Relaxed structures from a DFT study of interstitial O near the interface of SiO2 on Si0.5Ge0.5(001) strained to Si

They can include metastable forms and reference structures, such as a clean host or a free molecule. Learned potentials proposed many of the starting structures, and made any amorphous part.

A periodic cell (Ge44H6O70Si89, charge -2), relaxed in r2SCAN:
209
Lattice="10.8886 0 0 0 10.8886 0 0.5626 0.159 30.5215" pbc="T T T"
O 9.971 6.254 0.08
O 8.412 2.483 0.179
O 2.952 8.144 0.185
Si 9.52 3.598 0.645
Si 1.764 7.058 0.561
Si 7.443 7.49 0.643
Si 4.445 4.181 0.686
Si 3.957 9.339 0.67
Si 1.365 1.261 0.771
Si 7.24 1.51 0.785
Si 9.159 9.16 0.75
Si 8.855 5.747 1.219
Si 2.819 5.398 1.919
Ge 0.189 8.252 1.909
Ge 5.628 8.227 1.978
Ge 5.833 2.898 2.11
Si 2.841 10.884 2.051
Ge 0.077 2.599 2.208
Si 8.266 10.82 2.151
Ge 4.281 1.43 3.337
Ge 4.244 6.729 3.348
Ge 9.684 6.739 3.274
Si 1.534 4.058 3.395
Si 7.27 4.307 3.369
Si 1.511 9.536 3.424
Si 6.891 9.531 3.511
Ge 9.587 1.264 3.605
Si 8.326 8.121 4.74
Si 2.89 8.155 4.746
Si 2.907 2.749 4.785
Ge 5.645 5.347 4.783
Ge 0.129 5.389 4.788
Si 8.273 2.783 4.851
Ge 0.148 10.783 4.92
Ge 5.54 10.9 4.872
Ge 1.556 1.363 6.212
Si 9.662 4.049 6.239
Si 4.219 4.081 6.216
Ge 1.55 6.783 6.179
Ge 6.98 6.789 6.201
Si 9.613 9.435 6.24
Si 4.162 9.503 6.214
Ge 6.981 1.375 6.256
Ge 0.17 2.736 7.647
Ge 5.587 2.755 7.649
Si 2.867 5.401 7.614
Si 8.31 5.392 7.611
Ge 0.155 8.143 7.626
Ge 5.595 8.197 7.612
Si 2.841 10.838 7.624
Si 8.296 10.822 7.628
Ge 4.184 1.345 9.011
Ge 9.641 1.327 9.039
Si 1.556 4.066 9.046
Si 6.989 4.078 9.048
Ge 9.654 6.749 9.027
Ge 4.203 6.796 9.032
Si 1.51 9.507 9.036
Si 6.957 9.523 9.05
Si 2.892 2.731 10.443
Ge 11.037 5.365 10.448
Si 8.305 8.149 10.395
Si 2.86 8.192 10.439
Ge 5.556 10.874 10.439
Si 8.312 2.734 10.456
Ge 5.601 5.405 10.455
Ge 11.025 10.828 10.465
Ge 1.562 1.342 11.847
Ge 1.543 6.766 11.838
Si 9.597 9.469 11.812
Si 4.171 9.557 11.848
Ge 6.919 1.388 11.866
Si 9.664 4.05 11.875
Si 4.225 4.062 11.861
Ge 7.005 6.796 11.862
Ge 10.96 8.105 13.205
Ge 5.587 8.232 13.195
Si 8.221 10.792 13.172
Ge 11.071 2.714 13.259
Si 2.912 5.4 13.251
Si 8.339 5.397 13.282
Si 2.865 10.874 13.317
Ge 5.566 2.784 13.367
Ge 9.606 1.236 14.502
Ge 4.269 6.839 14.622
Si 1.456 9.433 14.555
Si 1.591 4.064 14.65
Si 7.02 4.136 14.745
Si 6.912 9.528 14.67
Ge 4.173 1.386 14.817
Ge 9.639 6.767 14.755
Si 10.932 10.708 15.863
Si 8.375 2.645 15.967
Si 2.799 8.155 15.965
Ge 11.127 5.374 16.091
Ge 5.817 5.702 16.124
Si 8.259 8.222 16.082
Si 3.025 2.985 16.214
Ge 5.616 10.878 16.179
O 1.077 0.866 16.591
Si 10.079 3.595 17.247
Si 7.317 1.155 17.424
Si 4.235 4.59 17.357
Si 1.829 6.566 17.393
Si 3.973 9.591 17.356
Si 9.434 9.738 17.366
Si 0.807 1.992 17.724
O 2.302 2.643 17.709
Ge 6.937 7.179 17.787
O 3.068 5.62 17.913
O 8.412 10.915 17.922
H 3.058 10.542 18.048
O 5.016 3.959 18.643
H 9.65 3.985 18.603
O 6.819 2.002 18.732
O 1.114 7.192 18.719
O 9.999 8.948 18.694
Si 5.324 8.549 18.897
O 0.35 1.209 19.064
Si 6.329 3.397 19.394
O 7.548 4.476 19.432
Si 10.641 7.657 19.447
O 9.598 6.402 19.471
Si 8.012 6.03 19.667
O 5.915 9.85 19.735
O 4.737 7.528 20.051
Si 10.944 1.229 20.649
O 5.867 3.101 20.896
O 11.046 8.127 20.939
O 9.349 1.172 20.991
O 0.695 2.589 21.209
Si 5.638 10.407 21.238
O 4.656 0.795 21.316
O 7.753 6.34 21.253
O 0.714 10.76 21.257
O 3.278 2.981 21.526
Si 4.555 7.666 21.663
Si 4.733 2.353 21.767
O 7.05 10.884 21.83
O 1.597 4.958 21.936
Si 10.937 9.424 21.901
O 3.035 7.261 22.025
Si 8.602 0.255 22.118
Si 1.805 3.342 22.108
O 4.928 9.198 22.062
O 9.357 9.71 22.139
O 5.525 6.672 22.472
Si 7.028 6.131 22.702
Si 2.334 6.064 22.867
O 7.006 4.57 23.148
O 5.231 2.547 23.292
O 0.784 9.143 23.296
O 8.737 0.984 23.537
O 1.566 2.803 23.603
O 3.479 5.243 23.653
O 7.706 7.007 23.877
O 1.324 6.681 23.952
Si 6.224 3.528 24.132
H 1.974 3.209 24.38
Si 0.658 8.053 24.488
O 10.01 7.749 24.78
Si 8.114 1.225 25.009
O 7.236 2.585 24.955
O 5.361 4.395 25.182
Si 3.916 5.118 25.206
Si 8.566 7.238 25.243
O 7.188 10.827 25.401
O 4.035 6.595 25.837
O 1.379 8.622 25.787
O 2.773 4.185 25.855
O 9.36 1.437 25.999
O 8.659 5.833 26.032
O 7.955 8.415 26.181
O 5.435 8.843 26.171
H 2.811 10.629 26.32
Si 6.862 9.591 26.417
O 0.761 2.728 26.652
Si 4.546 7.691 26.921
Si 2.15 9.471 26.933
Si 10.165 2.278 27.137
Si 1.966 3.687 27.199
O 9.285 3.607 27.427
Si 8.968 5.205 27.515
O 3.275 8.465 27.553
O 5.244 4.213 27.946
O 6.855 10.237 27.903
O 3.041 2.738 27.981
O 1.476 4.941 28.002
O 5.432 6.885 28.012
O 1.086 9.99 28.027
O 10.163 6.028 28.18
O 5.311 1.496 28.259
O 10.351 1.221 28.351
O 7.587 5.357 28.353
Si 4.53 2.887 28.576
Si 6.012 5.491 28.621
Si 6.093 0.272 29.002
Si 11.064 10.841 29.066
Si 11.38 5.618 29.276
O 1.835 6.561 29.684
H 7.63 7.654 29.726
O 9.956 9.859 29.716
O 5.056 10.227 29.819
O 11.053 4.079 29.888
O 7.168 0.91 30.006
O 4.527 3.148 30.172
O 5.741 5.455 30.223
O 1.089 0.43 30.296
H 2.564 2.416 30.443

A periodic cell (Ge44H6O70Si89, charge -2), relaxed in r2SCAN:
209
Lattice="10.8886 0 0 0 10.8886 0 0.5626 0.159 30.5215" pbc="T T T"
O 8.553 2.547 0.098
H 2.063 2.336 0.153
O 3.082 8.146 0.204
Si 7.538 7.687 0.493
Si 9.58 3.745 0.595
Si 4.564 4.149 0.648
Si 7.344 1.567 0.658
Si 2.032 6.98 0.708
Si 9.336 9.196 0.749
Si 4.04 9.381 0.713
Si 1.333 1.305 0.858
Ge 0.226 8.059 1.92
Si 3.056 5.378 2.049
Ge 5.753 8.238 2.005
Ge 5.966 2.896 2.081
Si 2.821 10.863 2.091
Si 8.352 10.859 2.077
Ge 0.055 2.728 2.261
Ge 9.453 6.521 3.138
Ge 4.325 1.445 3.287
Si 1.604 4.109 3.444
Si 7.4 4.302 3.372
Ge 4.415 6.75 3.439
Si 1.535 9.433 3.403
Si 7.016 9.575 3.508
Ge 9.616 1.293 3.605
Ge 0.125 5.467 4.749
Si 8.448 8.132 4.718
Ge 5.593 0.031 4.834
Si 2.976 2.755 4.784
Ge 5.796 5.339 4.823
Si 2.96 8.145 4.772
Si 8.318 2.776 4.894
Ge 0.197 10.763 4.872
Ge 1.615 1.343 6.18
Si 4.296 4.09 6.211
Si 9.744 4.061 6.232
Ge 1.591 6.774 6.179
Ge 7.093 6.827 6.211
Si 4.234 9.516 6.205
Si 9.669 9.454 6.243
Ge 7.015 1.37 6.271
Ge 0.23 2.72 7.629
Si 2.921 5.399 7.607
Si 8.39 5.399 7.615
Ge 0.217 8.159 7.623
Ge 5.653 8.194 7.606
Si 2.9 10.839 7.615
Si 8.346 10.826 7.635
Ge 5.635 2.759 7.662
Ge 4.226 1.35 9.014
Ge 9.688 1.336 9.039
Si 1.61 4.054 9.033
Si 7.046 4.091 9.046
Ge 4.248 6.8 9.027
Ge 9.719 6.76 9.031
Si 1.566 9.514 9.036
Si 7.006 9.52 9.05
Si 2.933 2.728 10.447
Ge 0.203 5.358 10.44
Si 8.349 8.145 10.395
Si 2.905 8.193 10.44
Ge 5.598 10.871 10.435
Si 8.357 2.741 10.459
Ge 5.646 5.407 10.451
Ge 11.068 10.829 10.461
Ge 1.598 1.342 11.849
Ge 1.587 6.762 11.837
Si 9.636 9.47 11.809
Ge 6.957 1.388 11.862
Si 4.267 4.062 11.858
Si 9.706 4.057 11.875
Ge 7.044 6.796 11.864
Si 4.211 9.559 11.85
Ge 10.991 8.098 13.198
Ge 5.62 8.229 13.197
Si 8.251 10.785 13.171
Ge 11.103 2.711 13.259
Si 2.951 5.395 13.252
Si 8.374 5.396 13.286
Si 2.898 10.871 13.319
Ge 5.598 2.778 13.365
Ge 9.63 1.235 14.497
Si 1.48 9.428 14.548
Si 1.624 4.061 14.649
Ge 4.296 6.839 14.627
Si 7.048 4.132 14.742
Si 6.938 9.522 14.676
Ge 4.201 1.384 14.821
Ge 9.664 6.77 14.758
Si 10.952 10.702 15.854
Si 8.394 2.638 15.963
Si 2.809 8.145 15.965
Ge 11.152 5.371 16.082
Ge 5.843 5.693 16.126
Si 8.275 8.211 16.096
Si 3.047 2.98 16.219
Ge 5.638 10.87 16.185
O 1.096 0.871 16.569
Si 10.093 3.602 17.238
Si 3.985 9.577 17.35
Si 7.338 1.151 17.426
Si 4.254 4.589 17.357
Si 1.84 6.557 17.4
Si 9.453 9.734 17.364
Si 0.817 1.994 17.702
O 2.314 2.637 17.712
Ge 6.955 7.156 17.812
O 3.088 5.62 17.92
O 8.433 10.912 17.928
H 3.076 10.525 18.056
O 5.041 3.968 18.646
H 9.66 3.998 18.593
O 6.841 2.003 18.735
O 1.108 7.159 18.732
O 10.011 8.935 18.693
Si 5.316 8.512 18.893
O 11.223 1.189 19.024
Si 6.337 3.386 19.407
O 7.557 4.463 19.506
O 9.59 6.407 19.547
Si 10.644 7.65 19.459
Si 8.006 6.023 19.735
O 5.895 9.824 19.725
O 4.728 7.505 20.066
Si 10.895 1.256 20.599
O 9.297 1.198 20.928
O 5.83 3.061 20.892
O 11.062 8.155 20.94
O 0.628 2.637 21.129
Si 5.584 10.404 21.207
O 4.57 0.772 21.257
O 7.732 6.319 21.333
O 0.667 10.81 21.255
O 3.219 2.993 21.461
Si 4.657 2.326 21.716
Si 4.528 7.662 21.672
O 6.984 10.929 21.79
O 1.543 4.985 21.89
Si 10.89 9.464 21.872
Si 8.545 0.276 22.044
Si 1.745 3.366 22.036
O 3.002 7.274 22.035
O 4.902 9.198 22.06
O 9.296 9.728 22.055
O 5.48 6.674 22.514
Si 2.254 6.087 22.845
Si 6.965 6.09 22.758
O 6.894 4.517 23.16
O 5.115 2.491 23.26
O 0.696 9.205 23.294
O 8.681 0.994 23.473
O 1.492 2.802 23.521
O 3.356 5.238 23.664
O 1.214 6.717 23.9
O 7.612 6.88 24.015
Si 6.099 3.462 24.114
H 1.905 3.188 24.303
Si 0.549 8.085 24.45
O 9.893 7.804 24.734
Si 8.005 1.159 24.929
O 7.122 2.519 24.93
O 5.217 4.304 25.169
Si 3.799 5.064 25.208
Si 8.517 7.24 25.323
O 7.087 10.742 25.26
O 2.658 4.087 25.825
O 1.244 8.622 25.779
O 3.91 6.537 25.857
O 9.23 1.316 25.961
O 5.342 8.803 26.124
H 2.777 10.604 26.11
O 8.823 5.922 26.217
O 7.861 8.411 26.242
Si 6.747 9.595 26.372
O 0.539 2.791 26.542
Si 2.083 9.528 26.828
Si 4.417 7.694 26.887
Si 9.996 2.221 27.063
Si 1.777 3.654 27.123
O 9.063 3.503 27.348
O 6.788 4.875 27.438
Si 8.389 4.961 27.46
O 3.16 8.504 27.493
O 1.286 5.05 27.795
O 6.691 10.379 27.788
O 1.109 10.162 27.931
O 4.467 4.328 27.974
O 2.637 2.671 28.111
O 5.232 6.924 28.05
O 10.277 1.254 28.316
O 5.058 1.558 28.255
Si 5.616 5.392 28.417
Si 4.167 2.869 28.649
O 8.656 5.558 28.901
Si 6.012 0.407 28.957
Si 11.1 10.942 29.031
Si 1.008 5.481 29.343
O 10.754 6.575 29.707
H 7.548 8.272 29.686
O 10.078 9.895 29.702
O 7.169 1.119 29.827
O 2.356 6.18 29.887
O 5.116 10.318 29.878
O 11.396 4.071 29.995
O 5.846 5.297 30.022
O 1.133 0.607 30.21
O 4.469 3.123 30.215
Si 9.309 5.989 30.34

A periodic cell (Ge44H6O70Si89, charge -2), relaxed in r2SCAN:
209
Lattice="10.8886 0 0 0 10.8886 0 0.5626 0.159 30.5215" pbc="T T T"
O 8.398 2.66 0.231
Si 1.623 6.908 0.208
Si 3.861 9.206 0.573
Si 1.321 1.169 0.721
Si 7.272 1.565 0.734
Si 9.486 3.807 0.739
Si 4.319 4.213 0.707
Si 9.154 9.059 0.734
Si 7.499 7.321 0.764
Si 2.763 5.487 1.941
Ge 0.203 8.115 1.858
Ge 5.587 8.173 1.926
Ge 5.716 2.817 2.037
Si 8.33 5.462 1.98
Si 2.789 10.772 2.006
Ge 0.139 2.66 2.12
Si 8.267 10.8 2.068
Ge 4.218 1.345 3.313
Si 1.571 4.072 3.394
Ge 4.225 6.725 3.37
Ge 9.74 6.778 3.391
Si 1.469 9.45 3.417
Si 6.868 9.528 3.441
Ge 9.644 1.256 3.49
Si 7.044 4.135 3.471
Si 2.896 2.72 4.772
Si 8.353 2.734 4.832
Ge 0.174 5.367 4.835
Si 2.895 8.15 4.763
Si 8.313 8.166 4.755
Ge 5.532 10.869 4.846
Ge 5.606 5.41 4.861
Ge 0.151 10.779 4.885
Ge 1.555 1.342 6.208
Ge 6.976 1.368 6.218
Si 4.21 4.049 6.221
Ge 1.574 6.782 6.209
Ge 7.014 6.806 6.233
Si 4.163 9.495 6.223
Si 9.612 9.468 6.24
Si 9.676 4.046 6.253
Ge 5.603 2.746 7.643
Si 2.879 5.388 7.632
Si 8.325 5.388 7.628
Ge 0.154 8.152 7.62
Ge 5.594 8.193 7.627
Si 2.845 10.831 7.63
Si 8.294 10.841 7.627
Ge 0.178 2.718 7.652
Ge 4.193 1.339 9.01
Ge 4.214 6.785 9.047
Ge 9.67 6.751 9.035
Si 1.516 9.502 9.04
Ge 9.643 1.327 9.051
Si 1.56 4.055 9.052
Si 6.995 4.073 9.054
Si 6.961 9.528 9.05
Si 2.903 2.726 10.446
Si 2.864 8.186 10.446
Si 8.314 8.152 10.394
Ge 5.561 10.871 10.446
Si 8.318 2.734 10.466
Ge 5.612 5.398 10.468
Ge 11.052 5.364 10.456
Ge 11.031 10.822 10.471
Ge 1.571 1.338 11.849
Si 9.605 9.465 11.819
Ge 6.924 1.385 11.873
Si 4.231 4.058 11.87
Si 9.673 4.051 11.881
Ge 1.554 6.762 11.851
Ge 7.015 6.798 11.865
Si 4.177 9.553 11.853
Ge 10.969 8.102 13.213
Ge 5.595 8.23 13.201
Si 8.229 10.789 13.178
Ge 11.082 2.713 13.261
Si 2.922 5.397 13.262
Si 8.35 5.401 13.286
Si 2.873 10.871 13.322
Ge 5.573 2.781 13.376
Ge 9.618 1.234 14.503
Ge 4.28 6.837 14.631
Si 1.466 9.431 14.562
Si 1.601 4.06 14.66
Si 7.03 4.137 14.748
Si 6.921 9.525 14.676
Ge 4.179 1.383 14.825
Ge 9.648 6.765 14.765
Si 10.941 10.706 15.867
Si 8.387 2.645 15.966
Si 2.811 8.154 15.973
Ge 11.137 5.371 16.099
Ge 5.828 5.7 16.133
Si 8.267 8.219 16.091
Si 3.03 2.98 16.227
Ge 5.627 10.877 16.184
O 1.083 0.866 16.596
Si 10.088 3.592 17.255
Si 7.329 1.156 17.424
Si 4.245 4.587 17.365
Si 1.839 6.566 17.401
Si 3.984 9.593 17.363
Si 9.444 9.737 17.37
Si 0.811 1.986 17.735
O 2.306 2.638 17.721
Ge 6.947 7.178 17.799
O 3.078 5.619 17.92
O 8.422 10.916 17.924
H 3.068 10.546 18.051
O 5.031 3.962 18.65
H 9.651 3.985 18.607
O 6.836 2.009 18.729
O 1.124 7.192 18.725
O 10.011 8.948 18.698
Si 5.336 8.555 18.906
O 11.235 1.193 19.068
Si 6.344 3.399 19.398
O 7.561 4.48 19.444
O 9.61 6.406 19.483
Si 10.653 7.66 19.456
Si 8.025 6.033 19.684
O 5.932 9.853 19.745
O 4.742 7.536 20.056
Si 10.944 1.234 20.657
O 5.882 3.091 20.897
O 11.064 8.134 20.944
O 9.352 1.186 21.012
O 0.7 2.607 21.182
Si 5.644 10.415 21.245
O 4.65 0.796 21.309
O 7.768 6.342 21.27
O 0.712 10.77 21.282
O 3.286 2.998 21.49
Si 4.563 7.672 21.669
Si 4.731 2.355 21.755
O 7.047 10.912 21.844
O 1.604 4.971 21.935
Si 10.933 9.427 21.912
O 3.039 7.277 22.029
Si 8.605 0.255 22.129
Si 1.815 3.353 22.082
O 4.941 9.203 22.07
O 9.345 9.703 22.114
O 5.532 6.673 22.47
Si 7.031 6.124 22.714
Si 2.337 6.078 22.868
O 7.008 4.555 23.136
O 5.211 2.552 23.285
O 0.753 9.143 23.319
O 8.76 0.945 23.567
O 1.586 2.79 23.569
O 3.496 5.262 23.64
O 7.691 6.981 23.91
O 1.329 6.689 23.959
Si 6.226 3.515 24.121
H 2.031 3.174 24.338
Si 0.635 8.045 24.507
O 9.992 7.721 24.795
O 7.227 2.557 24.936
Si 8.093 1.191 25.022
O 5.378 4.392 25.177
Si 3.924 5.091 25.19
Si 8.551 7.213 25.281
O 7.151 10.797 25.385
O 2.793 4.087 25.766
O 1.339 8.618 25.814
O 4.004 6.541 25.881
O 9.304 1.402 26.056
O 8.646 5.815 26.075
O 7.931 8.404 26.201
O 5.404 8.81 26.197
Si 6.828 9.575 26.424
H 2.814 10.586 26.359
O 0.731 2.674 26.639
Si 4.52 7.653 26.951
Si 2.12 9.446 26.97
Si 1.936 3.668 27.098
Si 10.136 2.249 27.169
O 9.308 3.602 27.477
Si 8.971 5.205 27.575
O 3.233 8.412 27.573
O 1.391 5.014 27.725
O 6.814 10.27 27.889
O 2.964 2.793 27.996
O 5.201 4.196 27.974
O 5.419 6.867 28.043
O 1.073 10.016 28.053
O 10.123 6.063 28.25
O 5.203 1.494 28.31
O 10.332 1.209 28.404
O 7.555 5.308 28.37
Si 4.447 2.904 28.62
Si 5.985 5.463 28.652
Si 6.062 0.295 29.007
Si 0.731 5.731 29.091
Si 10.979 10.771 29.097
O 0.851 7.313 29.667
O 9.844 9.772 29.682
O 5.076 10.204 29.836
O 7.176 0.995 29.942
O 2.337 5.608 29.934
H 7.751 7.236 29.861
O 10.896 4.532 30.024
H 2.519 2.134 30.214
O 4.404 3.163 30.212
O 5.717 5.422 30.254
O 0.895 0.304 30.43
O 3.393 8.236 30.51

A periodic cell (Ge44H6O70Si89), relaxed in r2SCAN:
209
Lattice="10.8886 0 0 0 10.8886 0 0.5626 0.159 30.5215" pbc="T T T"
O 8.406 2.685 0.261
O 3.006 8.238 0.273
Si 1.326 1.218 0.684
Si 7.317 1.542 0.728
Si 4.409 4.153 0.671
Si 9.18 9.08 0.721
Si 4.056 9.42 0.715
Si 9.444 3.854 0.78
Si 1.946 7.11 0.81
Si 7.537 7.337 0.767
Ge 0.186 8.219 1.946
Si 2.837 0.035 2.037
Ge 5.765 2.79 2.039
Si 2.96 5.409 2.048
Si 8.336 5.507 2.029
Ge 5.718 8.275 1.992
Ge 0.179 2.733 2.084
Si 8.344 10.828 2.084
Ge 4.251 1.424 3.383
Si 1.577 4.101 3.44
Ge 4.339 6.821 3.405
Ge 9.761 6.803 3.439
Si 1.529 9.555 3.432
Ge 9.696 1.328 3.483
Si 7.05 4.159 3.484
Si 6.973 9.594 3.513
Si 2.931 2.784 4.827
Si 8.378 2.772 4.839
Si 2.926 8.204 4.772
Si 8.375 8.215 4.817
Ge 5.577 0.03 4.876
Ge 0.209 5.415 4.877
Ge 5.643 5.444 4.892
Ge 0.182 10.851 4.897
Ge 1.591 1.386 6.237
Ge 7.015 1.413 6.246
Ge 1.616 6.835 6.231
Si 4.206 9.536 6.238
Si 4.239 4.109 6.266
Si 9.702 4.074 6.267
Ge 7.053 6.845 6.258
Si 9.671 9.524 6.276
Si 8.358 5.418 7.647
Ge 0.198 8.197 7.648
Ge 5.622 8.225 7.645
Si 2.884 10.868 7.646
Ge 0.2 2.75 7.673
Ge 5.635 2.787 7.666
Si 2.909 5.441 7.665
Si 8.33 10.882 7.651
Ge 4.226 1.375 9.025
Ge 9.701 6.787 9.044
Ge 9.671 1.362 9.077
Si 1.583 4.092 9.065
Si 7.025 4.11 9.075
Ge 4.245 6.826 9.076
Si 1.555 9.542 9.064
Si 6.989 9.563 9.062
Si 8.334 8.179 10.401
Si 2.924 2.756 10.455
Si 8.341 2.765 10.485
Ge 5.637 5.429 10.485
Ge 11.072 5.394 10.466
Si 2.89 8.219 10.469
Ge 5.588 10.901 10.458
Ge 11.058 10.852 10.488
Si 9.627 9.488 11.825
Ge 1.594 1.369 11.861
Ge 6.946 1.413 11.885
Si 4.252 4.082 11.878
Si 9.696 4.078 11.894
Ge 1.573 6.787 11.861
Ge 7.041 6.825 11.878
Si 4.203 9.583 11.868
Ge 10.977 8.115 13.219
Ge 5.613 8.249 13.207
Si 8.249 10.811 13.18
Ge 11.097 2.733 13.273
Si 2.935 5.414 13.268
Si 8.368 5.421 13.297
Si 2.89 10.895 13.33
Ge 5.59 2.802 13.381
Ge 9.63 1.253 14.511
Ge 4.29 6.854 14.629
Si 1.475 9.447 14.554
Si 1.614 4.076 14.668
Si 6.943 9.542 14.674
Ge 4.197 1.404 14.826
Si 7.047 4.151 14.753
Ge 9.663 6.777 14.779
Si 10.952 10.716 15.867
Si 8.401 2.659 15.978
Si 2.81 8.165 15.962
Ge 11.145 5.375 16.111
Ge 5.829 5.706 16.123
Si 8.277 8.233 16.094
Si 3.038 2.987 16.232
Ge 5.641 10.889 16.168
O 1.102 0.878 16.578
Si 10.107 3.589 17.273
Si 3.983 9.617 17.328
Si 7.334 1.158 17.419
Si 4.245 4.598 17.362
Si 1.843 6.58 17.403
Si 9.456 9.745 17.38
Si 0.832 1.974 17.741
O 2.322 2.635 17.725
Ge 6.936 7.183 17.777
O 3.085 5.635 17.912
O 8.43 10.924 17.921
H 3.074 10.572 18.023
O 5.024 3.968 18.645
H 9.678 3.982 18.627
O 6.815 1.994 18.72
O 1.127 7.202 18.727
O 10.016 8.956 18.708
Si 5.305 8.552 18.868
O 0.377 1.147 19.059
Si 6.335 3.39 19.384
O 7.56 4.462 19.405
O 9.602 6.401 19.448
Si 10.647 7.653 19.452
Si 8.018 6.018 19.63
O 5.906 9.836 19.721
O 4.648 7.545 19.992
Si 10.935 1.189 20.641
O 5.872 3.081 20.886
O 9.333 1.139 20.957
O 11.039 8.099 20.957
O 0.675 2.566 21.174
O 7.732 6.329 21.209
Si 5.606 10.391 21.219
O 4.621 0.78 21.293
O 0.686 10.733 21.305
O 3.269 2.988 21.479
Si 4.492 7.655 21.605
Si 4.715 2.339 21.731
O 7.009 10.885 21.819
O 1.566 4.938 21.933
Si 10.89 9.392 21.919
O 2.978 7.26 22.011
O 4.9 9.171 22.036
Si 8.57 0.225 22.073
Si 1.79 3.32 22.06
O 9.301 9.67 22.099
O 5.45 6.607 22.361
Si 6.96 6.116 22.623
Si 2.303 6.051 22.851
O 6.976 4.571 23.131
O 5.201 2.534 23.266
O 0.659 9.098 23.357
O 8.721 0.942 23.506
O 1.569 2.756 23.554
O 3.463 5.237 23.636
O 7.581 7.061 23.783
O 1.321 6.651 23.977
Si 6.206 3.506 24.094
H 2.032 3.156 24.298
Si 0.561 7.971 24.511
O 9.934 7.544 24.784
Si 8.049 1.161 24.95
O 7.221 2.555 24.92
O 5.342 4.351 25.175
Si 3.902 5.074 25.174
Si 8.426 7.178 25.156
O 7.097 10.777 25.327
O 2.752 4.098 25.792
O 8.351 5.712 25.871
O 3.984 6.522 25.877
O 1.192 8.534 25.872
O 9.272 1.289 26.001
O 7.883 8.364 26.135
O 5.365 8.817 26.185
H 2.727 10.514 26.218
Si 6.804 9.559 26.37
O 0.693 2.602 26.585
Si 4.483 7.659 26.921
Si 2.064 9.409 26.918
Si 10.089 2.16 27.082
Si 1.943 3.511 27.065
O 9.226 3.522 27.328
Si 8.736 5.072 27.309
O 3.195 8.41 27.55
O 6.848 10.248 27.848
O 2.989 2.62 27.92
O 5.069 4.224 27.939
O 1.419 4.763 27.916
O 9.951 5.988 27.863
O 5.377 6.885 28.04
O 1.107 10.04 28.062
O 5.316 1.526 28.293
O 7.462 5.217 28.28
O 10.3 1.199 28.379
Si 4.447 2.862 28.576
Si 5.906 5.46 28.598
Si 11.211 5.565 28.772
Si 6.165 0.31 28.97
Si 10.994 10.788 29.08
O 0.95 7.01 29.254
O 9.903 9.728 29.661
O 7.303 0.994 29.892
H 7.778 7.22 29.868
O 5.179 10.284 29.872
O 10.704 4.626 29.97
O 2.062 6.337 30.033
H 2.478 2.153 30.129
O 4.362 3.172 30.169
O 5.717 5.409 30.213
O 0.867 0.345 30.438
